compound  space group  case  functional  remark  ΔE_f [eV]
Al2SnTe  I-42d, tetragonal  neutral Sn vacancy, 32-atom cell, from the pure elements  HSE06  doubtful: it includes the strain energy of another functional's geometry  3.19
TlGaF6  R-3  neutral F vacancy, 32-atom cell, from the pure elements  PBEsol  -  3.16